DFT results

Q: What does rev-vdW-DF2 give for SF4 on unpassivated NiSi(010) in Pnma notation (short axis = b) (molecular adsorption, coverage 0.89 nm⁻²) (remark: the thin slab distorts; the surface is metastable, as it has a lower form; at best metastable, as a reacted form is lower in r2SCAN+rVV10)?
A: The shortest bond from adsorbate F to surface Ni is 2.05 Å.

Q: What does r2SCAN+rVV10 give for the etch step (*Si)SiH2F + HCl(g) → *SiH + SiH2ClF(g) (HCl breaking the last Si-Si back bond) on H-terminated Si(111) with one H per top-layer Si atom (1.15 nm² supercell)?
A: The zero-point correction to the activation barrier (from the adsorbed state) is -0.05 eV, the zero-point correction to the transition-state energy (relative to the separated reactants) is 0.00 eV, the zero-point correction to the adsorption energy before reaction is 0.04 eV and the zero-point correction to the reaction energy (from the separated reactants to the separated products) is 0.06 eV.

Task: estimate the r2SCAN+rVV10 result for initially bare Mo(100), after adsorbing 20.2 F per nm² (0.79 nm² cell) (remark: a rebuilt layer, which a real surface needn't reach; from a provisional projection; r2SCAN+rVV10's magnetism here may be an artefact).
Answer: mean F-Mo ICOHP (added F bonded to 2 Mo) -2.96 eV and mean F-Mo bond order ICOBI (added F bonded to 2 Mo) 0.33

Q: What does DFT-r2SCAN give for N at the Cu(111)/Ta2N(0001) coincidence interface (trigonal Ta2N, Ta-terminated) (areal solute density 1/0.72 nm⁻², commensurate 13:9 surface cells, θ = 13.9°, ε(Ta2N) = -1.2%, -1.2%) (remark: this method missed its lab check; an idealized interface, with no sites tried inside the Ta2N; the conductor would break within itself first)?
A: The Rice-Wang change in the work of separation per solute atom (negative if embrittling) (solute on the Cu fracture surface) is 1.95 eV and the change in the work of separation per area (solute on the Cu fracture surface) is 0.43 J/m².

Task: estimate the ωB97M-V/SMD//B3LYP-D4 result for neutral Si–Ge bond hydrolysis in SiH2(GeH3)–GeH3 (SiGe cluster model) in water (associative reaction in pure water with 3 more waters included explicitly) (remark: this method missed its lab check; ωB97M-V's barriers for Ge and SiGe are far above those from measured etch rates).
Answer: gas-phase electronic part of the Gibbs energy barrier at 25 °C 150.5 kJ/mol, continuum solvation part of the Gibbs energy barrier at 25 °C -77.7 kJ/mol, zero-point part of the Gibbs energy barrier at 25 °C -1.5 kJ/mol, thermal enthalpy part of the Gibbs energy barrier at 25 °C -0.8 kJ/mol and entropic (-TΔS) part of the Gibbs energy barrier at 25 °C 44.7 kJ/mol

Task: estimate the ωB97M-V/SMD//B3LYP-D4 result for the aqueous-phase Ge–Ge cleavage reaction of GeF3-GeH3 (a cluster model for Ge) with HF (explicit solvation by 3 further H2O, 1 mol dm⁻³ etchant, associative mechanism as an alternative to the lowest route found) (remark: this method missed its lab check; ωB97M-V's barriers for Ge and SiGe are far above those from measured etch rates).
Answer: Gibbs energy barrier at 25 °C (largest rise from the reactants or any minimum reached first) 190.2 kJ/mol

Q: What does r2SCAN+rVV10 give for wurtzite AlN with In on 8.33% of the cation sites ((0001) film at +1% biaxial strain, one quasi-random Al44In4N48 cell) (remark: not checked against measurements)?
A: The static permittivity perpendicular to c (at fixed strain) is 8.26 and the static permittivity along c (at fixed strain) is 9.66.

Task: estimate the ωB97X-D3(BJ) result for a ligand-exchange intermediate for Al(CH3)2Cl(g) + Al(C2H5)3(g) → Al(C2H5)(CH3)Cl(g) + Al(C2H5)2(CH3)(g) (spin multiplicity 1, containing both the breaking and the forming bonds).
Answer: Al-C distance (longer bond that the reaction forms) 2.14 Å and Al-C Mayer bond order (longer bond that the reaction forms) 0.61

Q: What does ωB97M-V//r2SCAN+rVV10 give for the ligand transfer F* + GeCl4 → Cl* + GeFCl3, which hands Cl to a top Zr atom (originally bonded to 6 F) on β-ZrF4(100) (1.54 nm² cell) (remark: not checked against measurements)?
A: The adsorption energy before reaction (negative if bound) is -0.60 eV, the reaction energy (from the separated reactants to the separated products) is 0.37 eV, the reaction energy (from the separated reactants to the adsorbed products, before desorption) is -0.34 eV and the desorption energy of the gaseous product is 0.71 eV.

Task: estimate the ωB97M(2)//PBE0-D3(BJ) result for the gas-phase reaction BCl2(NMe2) → BHCl2 + MeN=CH2 (remark: not checked against measurements).
Answer: reaction enthalpy at 298 K 232.1 kJ/mol

Q: What does r2SCAN+rVV10 give for a free-standing (112)-oriented anatase TiO2 film (I41/amd, 6 cation layers thick) (surface excess of 1 O per 29 Å² on each side, as peroxo species) (remark: not checked against measurements)?
A: The change from the bulk in the spacing between cation layers 1 and 2 (counted from the surface, mean of both faces) is -2.4 %, the change from the bulk in the spacing between cation layers 2 and 3 (counted from the surface, mean of both faces) is 0.1 % and the change from the bulk in the spacing between cation layers 3 and 4 (counted from the surface, mean of both faces) is -0.7 %.

Task: estimate the a mean-field microkinetic model on optB88-vdW//rev-vdW-DF2 (worse than guessing on published processes) result for the thermal Ru ALD recipe on Ru(0001) with Ru(CH2CHCH2)2(cycloocta-1,5-diene) dosed first and HCOOH second (doses: 10 Pa for 2 s then 100 Pa for 10 s, with 5 s purges, cod: 1,5-cyclooctadiene) (remark: this model missed its lab check; the model has no sink for the precursor's carbon, so any that stays limits growth; no sign that the precursor is stable).
Answer: highest temperature of the ALD window (scanned from 50 to 400 °C) 400 °C

Task: estimate the rev-vdW-DF2 result for SiF2I(ads) on Si-terminated WSi2(112), tetragonal phase (remark: this method missed its lab check; some starts fell apart, so it may be short-lived).
Answer: formation energy (against HF(g), SiH4(g), HI(g) and H2(g)) -4.19 eV

Q: What does scalar-relativistic r2SCAN give for an isolated He⁰–Pd⁰ atom pair (lowest electronic state found, classical scattering, repulsive part of the potential, He projectile on a stationary Pd target, lab-frame energy) (remark: not checked against measurements)?
A: The nuclear stopping cross section (at 104 eV) is 10.9 eV Å², the nuclear stopping cross section (at 311 eV) is 17.1 eV Å², the nuclear stopping cross section (at 1038 eV) is 24.3 eV Å² and the nuclear stopping cross section (at 3113 eV) is 26.4 eV Å².

Q: What does r2SCAN on r2SCAN+rVV10 geometries give for intact adsorbed TaCl5 on pristine rhodium (111) substrate (adsorbed at a surface density of 1.01 × 10¹⁴ per cm²)?
A: The work function with the adsorbate is 5.53 eV.

Q: What does scalar-relativistic MP2 give for an isolated pair of neutral P and Rb atoms (lowest electronic state found, classical scattering by the repulsive part of the potential, by centre-of-mass energy) (remark: not checked against measurements)?
A: The momentum-transfer cross section (at 100 eV) is 4.03 Å², the momentum-transfer cross section (at 300 eV) is 2.32 Å², the momentum-transfer cross section (at 1000 eV) is 1.09 Å² and the momentum-transfer cross section (at 3000 eV) is 0.513 Å².

Q: What does PW6B95-D3(BJ)//ωB97X-D3(BJ) give for the reactant complex of the gas-phase reaction CoCp(CO) + Si(OH)(OSiH3)3 → CoH(OSi(OSiH3)3)Cp(CO) (triplet; second reactant: a molecular model of a lone silanol; surface modeled: silica) (remark: not checked against measurements)?
A: The enthalpy at 298 K relative to the separated reactants is -48.7 kJ/mol.

Task: estimate the HSE06 on r2SCAN geometries result for an H atom (of a hydroxyl; nearest O at 0.970 and 2.67 Å; its O has Ga at 1.99 Å (which has 5 O), Ga at 2.00 Å (4 O), In at 2.44 Å (6 O)) at interstitial H (charge +1; as a hydroxyl; nearest metals Ga at 2.5 Å, Ga at 2.6 Å, In at 2.9 Å, In at 3.3 Å and Zn at 3.5 Å) in amorphous mixed oxide of indium, gallium and zinc in the atomic proportions 1:3:2 (remark: such values missed their lab check, which had only other elements; a learned potential made the glass).
Answer: quadrupole coupling C_Q of ²H 0.292 MHz and field-gradient asymmetry η 0.03

Q: What does PBE0-D3(BJ)//ωB97X-D3(BJ) give for the gas-phase ion-pair formation e⁻ + BrF → Br⁺ + F⁻ + e⁻ (remark: not checked against measurements)?
A: The thermochemical threshold energy at 0 K is 10.99 eV.

Task: estimate the DFT (LDA) result for a superlattice of alternating rutile TiO2 and SnO2 layers in the (001) orientation (1/3 cation-layer stacking, stress-free) (remark: not checked against measurements).
Answer: energy relative to 0.25 rutile TiO2 + 0.75 rutile SnO2 75.4 meV per formula unit

Task: estimate the RPBE//rev-vdW-DF2 result for the reaction CHNH2* → NH2* + CH* on N/Ti-terminated TiN(100).
Answer: activation barrier from the adsorbed reactant 0.93 eV

Q: What does HSE06-D3(BJ)//r2SCAN+rVV10 with a CCSD(T) cluster correction give for the reaction CH3* + H* → CH4(g) (recombinative desorption) at two bonded surface atoms (Si-CH3 and Ge-H) on Si(110) surface with all other surface sites capped by H (1.25 nm² supercell) (remark: not checked against measurements)?
A: The reaction energy (to the separated products) is 1.56 eV, the reaction energy (to the adsorbed products, before desorption) is 1.39 eV and the desorption energy of the gaseous product is 0.17 eV.

Task: estimate the r2SCAN on r2SCAN+rVV10 geometries result for one He atom in InGaZnO4 in non-crystalline form (site: bottleneck of one cell, ring atoms: 1 Ga, 2 In, 1 Zn, 4 O, center to nearest atom of undisturbed glass: 1.52 Å, closest contact: He–O 2.07 Å) (remark: not checked against measurements; a learned potential made the glass).
Answer: barrier to permeation (highest point of the easiest path through the glass, relative to the free gas) 1.63 eV and barrier to diffusion (highest point of the easiest path through the glass, relative to the lowest site) 1.23 eV

Task: estimate the a collision-limit estimate on ωB97M-V//PBE0-D3(BJ) with Lindemann falloff result for the gas-phase reaction Al(acac)Cl2 → AlCl2 + acac (acac: acetylacetonate) (remark: not checked against measurements).
Answer: log10 of an upper bound on the rate constant in s⁻¹ (300 °C, in 100 Pa of N2) -32.7

Task: estimate the RPBE ΔSCF on r2SCAN+rVV10 geometries result for an S atom (in OS; bonded to O, and to 2 Ru of the surface) of reacted SOCl2 (split into OS (on Al and Ru) and 2 × Cl (on Al and Ru)) on clean RuAl(110) surface (adsorbed at a surface density of 1.00 × 10¹⁴ per cm²) (remark: not checked against measurements; other products may be lower).
Answer: core-level S 2p3/2 binding-energy shift (relative to S bonded to O and 2 Cl in gaseous SOCl2, after adding the adsorbate-free surface's work function) -6.45 eV

Q: What does r2SCAN+rVV10 give for (Zn, Mo)-codoped w-GaN with Zn on 12.5% and Mo on 4.17% of cation sites (zero stress, single Ga40Zn6Mo2N48 SQS, monodomain state) (remark: not checked against measurements)?
A: The elastic constant C11 is 329 GPa, the elastic constant C12 is 133 GPa, the elastic constant C13 is 99 GPa, the elastic constant C33 is 347 GPa and the elastic constant C44 is 84 GPa.

Q: What does r2SCAN with half a core hole give for an O atom (neighbours Zn at 1.87 Å (which has 4 O), Zn at 1.91 Å (4 O), In at 2.00 Å (5 O)) in a-InZnO (In:Zn = 1:1) (quenched sample no. 1, free of defects, convolved with a 1 eV broadening function, energies calibrated on the observed peak of ZnO) (remark: not checked against measurements; a learned potential made the glass)?
A: The peak cross-section of the O K-edge absorption (1st of 3 peaks) is 0.69 Mb, the peak cross-section of the O K-edge absorption (2nd of 3 peaks) is 0.96 Mb and the peak cross-section of the O K-edge absorption (3rd of 3 peaks) is 0.96 Mb.

Task: estimate the DFT-r2SCAN result for an O vacancy with added H near the interface of Al2O3 on GaN(0001) (0.8 Å into the amorphous Al2O3 from interface 1, the Ga face, (0001), of GaN against Al2O3) (remark: one site in one model; a lower structure may be missing; not checked against measurements).
Answer: passivation reaction energy (negative if exothermic) exchanging atoms with H2 molecules (Fermi level at mid-gap of GaN) -0.85 eV

Q: What does transition-state theory on rev-vdW-DF2//r2SCAN+rVV10 (no better than guessing on published processes) give for the initial uptake of RuO4 after the inhibitor ethanethiol (100 Pa; a full layer wherever it stays) on clean TiN(100) vs. amorphous Si3N4 (4.3 NH2/nm², 4.3 NH/nm²) (precursor pressure of 10 Pa) (remark: this method missed its lab check on sticking probabilities; first steps on ideal surfaces, not a film's selectivity; one patch of a glass that a learned potential made; the limits are for a further step that takes 1 s or no time; the slab has a lower form; this approach missed its lab check on selectivity; uptake on TiN(100) is rough)?
A: The lower limit of log10 of the uptake rate on TiN(100) over that on Si3N4 (350 °C) is 7.8 and the upper limit of log10 of the uptake rate on TiN(100) over that on Si3N4 (350 °C) is 10.1.

Q: What does a collision-limit estimate on ωB97M(2)//PBE0-D3(BJ) give for the gas-phase reaction SiCl2(OMe2) → SiCl2 + Me2O (remark: not checked against measurements)?
A: The log10 of an upper bound on the high-pressure rate constant in s⁻¹ (200 °C) is 10.5, the log10 of an upper bound on the high-pressure rate constant in s⁻¹ (300 °C) is 11.7 and the log10 of an upper bound on the high-pressure rate constant in s⁻¹ (400 °C) is 12.6.

Task: estimate the ωB97M-V//ωB97X-D3(BJ) result for the gas-phase dissociation YCl2(OiPr)⁻ → YCl(OiPr) + Cl⁻ (remark: not checked against measurements).
Answer: dissociation energy at 0 K 2.78 eV

Q: What does DFT-r2SCAN give for Al-for-Sc substitution at the CSL interface of Al3Sc(111) and Ti-terminated TiN(111) (one antisite atom per 0.87 nm², 1:4 coincidence of surface cells, 0° rotation, TiN strained by -3.4% and -3.4%) (remark: not checked against measurements; an idealized interface, with no sites tried inside the TiN)?
A: The segregation energy from a substitutional site in bulk Al3Sc (negative if bound) (most stable site) is -1.59 eV.